First-principles data

optB88-vdW gives the Ni_Pt defect (6-fold site) in La3Pt4Ga4 (space group C2/m) (1 out of 12) (remark: doubtful: it includes the strain energy of another functional's geometry) a substitution energy E_sub of 1.2 eV.
HSE gives S substituting for Se in Y2Ga2Se (space group R-3m) (1 in 7) a substitution energy E_sub of -0.2 eV.
r²SCAN gives the Pt_Ag defect in Mo6CoAg (space group Pm-3) (1 out of 4) (remark: doubtful) a substitution energy E_sub of -2.3 eV.
rev-vdW-DF2 gives the La_Y defect (next to 2 Pt, 1 S and 3 Se) in Y4PtSe2S (space group P2/m) (1 out of 16) (remark: doubtful: it includes the strain energy of another functional's geometry) a substitution energy E_sub of 0.1 eV.